First-principles data

crystal & symmetry & case & functional & E_vac − E_F [eV] \\
\hline
(101)-oriented Rh2FeSb surface & I4/mmm, tetragonal & top layer a half layer of Sb, then Rh & DFT (r2SCAN) & 4.73 \\
Dy3Fe2Si3 & Cmcm & (001) surface, ending in DySi over Dy & DFT (r2SCAN) & 3.01 \\
(0001)-oriented Er2NiAs2 surface & P63/mmc, hexagonal & top layer NiAs, then Er & DFT (r2SCAN) & 5.31 \\
(011)-oriented Sc3RuRh2Ge3 surface & Amm2, orthorhombic & top layer ScRhGe, then Ru & DFT (r2SCAN) & 3.76 \\
(010)-oriented WCo3 surface & Pmmn, orthorhombic & top layer 2 Co, then WCo & DFT (r2SCAN) & 4.45 \\
(001)-oriented LaNiPtGa2 surface & P4/nmm, tetragonal & top layer a half layer of La, then Ga & DFT (r2SCAN) & 2.33 \\
(110)-oriented Cu2ZnSnTe2Se2 surface & C2, monoclinic & top layer a half layer of Te, then Cu & r²SCAN+rVV10 & 5.13 \\
(001)-oriented YCoC surface & P42/mmc, tetragonal & top layer a half layer of CoC, then Y & DFT (r2SCAN) & 4.66 \\
LaCF & C2/m & (010) surface, ending in LaCF over LaCF & DFT (r2SCAN) & 1.89 \\
(100)-oriented YAg2In surface & Fm-3m, cubic & top layer YIn, then 2 Ag & DFT (r2SCAN) & 3.54 \\
(101)-oriented PrCuAl3 surface & I4mm, tetragonal & top layer Pr, then Al and Al & DFT (r2SCAN) & 2.37 \\
PrCuPb & P63/mmc & (0001) surface, ending in half a plane of Pr over CuPb & DFT (r2SCAN) & 2.24 \\
(11-20)-oriented Sc3AgAl3Si2 surface & P-62m, hexagonal & top layer Al, then 2 Sc & DFT (r2SCAN) & 3.16 \\
SrMg9Al2 & I41/amd & (101) surface, ending in Sr over 2 Mg & DFT (r2SCAN) & 3.20 \\
ZrIr & Pm-3m & (110) surface, ending in ZrIr over ZrIr & DFT (r2SCAN) & 3.80 \\
(111)-oriented CsCl-type TiRu surface & - & top layer a half layer of Ru, then Ti & DFT (r2SCAN) & 3.83 \\